crystal; system; theory; remark; energy of reaction for ligand uptake [eV]
adsorbate-free α-Al₂O₃(0001); reaction Al(hfac)* + Hhfac(g) → Al(hfac)2* + H* (on O) at a top Al atom (originally bonded to 3 O), 1.37 nm² supercell; r2SCAN+rVV10; "not checked against measurements; crowded by its periodic images"; -2.76